{"compound": "amorphous InGaZnO4", "system": "In atom (with a share of the trapped electrons; neighbours O at 2.13, 2.13, 2.15 and 2.34 Å; nearest metal In at 2.92 Å; 5.3 Å from the defect) at interstitial H (charge -1; as a hydroxyl; nearest metals Zn at 2.4 Å, Ga at 2.6 Å, In at 2.6 Å, In at 2.9 Å and Zn at 3.2 Å)", "method": "LAK ΔSCF on r2SCAN geometries", "remark": "not checked against measurements; a learned potential made the glass; it may ionize in a larger cell; metals trap two of the electrons, and in HSE06 such forms are almost never as stable as charge +1; includes a lasting rearrangement of the glass; without the cell's charged background, about 0.2 eV higher per unit of positive charge", "In 3d binding energy relative to the average for indium in the defect-free film [eV]": -0.21}
{"compound": "glassy In₂O₃", "system": "In atom (with a share of the trapped electrons; neighbours O at 2.06, 2.06 and 2.09 Å; nearest metal In at 3.23 Å; 2.96 Å from the defect) at interstitial H (charge -1; as a hydroxyl; nearest metals In at 2.6 Å, In at 2.6 Å, In at 2.8 Å, In at 2.9 Å and In at 3.0 Å)", "method": "HSE06 ΔSCF on r2SCAN geometries", "remark": "not checked against measurements; a learned potential made the glass; it may ionize in a larger cell; metals trap two of the electrons, and in HSE06 such forms are almost never as stable as charge +1; includes a lasting rearrangement of the glass; without the cell's charged background, about 0.2 eV higher per unit of positive charge", "In 3d binding energy relative to the average for indium in the defect-free film [eV]": -0.96}